Simulation summary

1. chromium(III) oxychloride, Se_Cl in a sheet, 25% Se substitution: DFT-HSE06 (remark: doubtful) E_vac − E_CBM 5.20 eV
2. ZnSiCS (No. 160): vdW-DF-C09 near-Fermi-level density of states (DOS, window half-width ≈ 0.2 eV) 0.216 states/eV per atom, mean magnitude of the group velocity on the Fermi surface 3.464 10⁵ m/s
3. B1 zinc oxide: PBE+D3(BJ) calculated direct gap E_g,dir 1.963 eV; vs experiment: ZnO (P63mc): band gap 3.2 eV (bulk)
4. YSc2InN4 (No. 160), neutral Y_Sc (site 1 of 2), 32-site supercell, all Δμ = 0 relative to the elemental phases: DFT (LDA) (remark: doubtful: it includes the strain energy of another functional's geometry) formation enthalpy 0.36 eV
5. In2PAs (No. 25), neutral As_In (site 4 of 6), 24-site supercell, all Δμ = 0 relative to the elemental phases: DFT-PBEsol formation enthalpy 1.84 eV
6. YScIn2N4 (No. 8), (010) surface, film thickness 5.0 Å: DFT-PBEsol work function φ 4.09 eV
7. GdCoNi4 (No. 65): WC near-Fermi-level density of states (DOS, window half-width ≈ 0.4 eV) 1.222 states/eV per atom, spin polarization near E_F -39.46 %, maximum site-projected spin moment 6.852 μB
8. Hf2Ti2NbN5 (No. 44), neutral V_N (site 5 of 5), supercell of 50 atoms: DFT-PBEsol mean outward relaxation of the nearest neighbours around the defect 0.026 Å, largest atomic shift in the host crystal 0.094 Å
9. HfTiC2 (No. 123), (110) surface, film thickness 8.9 Å: rev-vdW-DF2 calculated bandgap 0.00 eV
10. Pd3Ni3Ge2Si (Pm): RPBE volume per atom 14.0 Å³/atom
11. Sn3SSe5 (No. 146), 2D slab, 1-layer slab: PBE+D3(BJ) (remark: doubtful) E_vac − E_VBM 6.01 eV
12. K4CuAlF8 (No. 12), O_F (site 5 of 5), 12.5% O substitution: DFT-PBEsol calculated HOMO-LUMO energy gap ΔE_HL 0.000 eV
13. HfSnSi2O8 (I-4m2), Bi substituting for Sn, 1 in 4: DFT-PBE lattice parameter a 6.672 Å, unit cell dimension c 6.079 Å, average distance from the impurity site to the 8 nearest atoms 2.323 Å, ΔV_atom/V_atom 1.967 %
14. Sn2GeSi (No. 156), neutral V_Ge (next to 4 Si), supercell of 32 atoms: DFT-r2SCAN near-Fermi-level density of states (DOS, window half-width ≈ 0.4 eV) 0.200 states/eV per atom
15. ZnIn2 (No. 140), (101) surface, film thickness 4.3 Å: DFT-PBE near-Fermi-level density of states (DOS, window half-width ≈ 0.2 eV) 0.609 states/eV per atom
16. LiGaS2 (P-3m1), P substituting for S, 1 in 18: SevenNet-l3i5 (machine-learned potential) substitution energy E_sub 1.70 eV